r2SCAN with HSE06 band edges run on zinc-blende CdS (F-43m), Hf on Cd's site, in the growth that favours it most, with chemical potentials relative to the elements of -2.18 eV for Hf and 0 eV for Cd (remark: not checked against measurements) finished: formation energy E_f of the defect with charge +2 for a Fermi level at the top of the valence band = -2.18 eV, defect formation energy E^f for a mid-gap Fermi level = -0.07 eV